Calculations on VNiCd (space group Amm2) with DFT (PBE) yield an average volume per atom of 16.2 A^3/atom.
With r2SCAN meta-GGA, we obtain for MgCdHgSe3 (space group P3m1) a K0 of 50 GPa.
Calculations on tetragonal GaAuMo2 (space group P4/mmm, tetragonal) with vdW-DF-cx (remark: doubtful: it includes the strain energy of another functional's geometry) yield a formation enthalpy of 0.16 eV/atom.
With r2SCAN meta-GGA, we obtain for monoclinic InAl2AsBi2 (space group Cm, monoclinic) (cell parameters taken from InAl2AsSb2) an average nearest-neighbor distance of 2.556 Å and a Bi-site bond length averaged over the 4 nearest neighbours of 2.742 Å.
With r2SCAN meta-GGA, we obtain for tetragonal CoPt2Fe (space group P4/mmm, tetragonal) an average volume per atom of 13.6 A^3/atom.
With DFT (PBEsol), we obtain for tetragonal Hf2GeSiO8 (space group I-4m2, tetragonal) a c33 of 467.6 GPa, a c44 of 95.73 GPa, a polycrystalline Poisson's ratio ν (Hill average) of 0.307, a longitudinal sound speed in the polycrystalline material of 6.956 km/s, a polycrystalline shear wave velocity of 3.672 km/s and a θD from elastic constants of 546.3 K.
With HSEsol, we obtain for rutile GeO2 (space group P42/mnm) a calculated energy band gap of 3.04 eV. Measurements on it find a band gap of 4.68 eV (rutile).
With DFT (PBE), we obtain for Sn3GeO8 (space group Immm) (+0.75% shear strain between [010] and [100]) an energy difference ΔE with respect to the unstrained lattice of 0.217 meV per atom and a τ_shear of 0.779 GPa.
Calculations on GaInO3 II with GW (G0W0@PBE) yield a calculated energy band gap of 2.90 eV. In experiments on GaInO3 (β-Ga2O3 type, C2/m), the band gap is 3.3 eV (approximate).
With DFT (PBE), we obtain for trigonal Y2GaN3 (space group P3m1, trigonal) a frequency of the lowest Γ-point optical mode (negative values denote imaginary frequencies) of 53.37 cm^-1.
Calculations on Ir2Pd2Si3Ge (space group Pm) with PBEsol+SOC yield an average DOS within approximately ±0.2 eV of the Fermi level of 0.193 states/eV per atom.
Calculations on orthorhombic MoTi (space group Cmmm, orthorhombic) (ε_[010] = +0.5%, uniaxial) with EAM (force field) (remark: doubtful: it relaxed to a cell whose proportions differ from the given one's by over 8%) yield an average volume per atom of 16.6 A^3/atom.
Calculations on ZnO (space group F-43m) (+3% uniaxial strain along [111], other dimensions held) with DFT (PBEsol) yield an average nearest-neighbor distance of 1.993 Å, a d_min(Zn–first shell) of 1.993 Å and a distance from zinc to the furthest atom in its first coordination sphere of 1.999 Å.
Calculations on hexagonal VNbTaN3 (space group P-6, hexagonal) ((0001)-plane biaxial strain: -3%) with DFT (PBEsol) (remark: doubtful: the k-mesh, or the interpolation on it, may be too coarse) yield an average DOS within approximately ±0.2 eV of the Fermi level of 0.214 states/eV per atom.
Calculations on tetragonal Fe4EuKAs4 (space group P4/mmm, tetragonal) with PBE+U yield an a of 3.935 Å and a c of 12.64 Å.
Calculations on In3GaSe4 (space group P3m1) with MACE-MPA-0+D3(BJ) (machine-learned potential) yield a frequency of the lowest Γ-point optical mode (negative values denote imaginary frequencies) of 18.73 cm^-1.